First-principles data

crystalline GeF4, molecular crystal, space group I-43m, 1 formula unit per primitive cell; rev-vdW-DF2; Ge-F bond length (avg.): 1.715 Å; smallest intermolecular Ge–F separation: 3.03 Å; shortest nonbonded F...F distance between molecules: 2.95 Å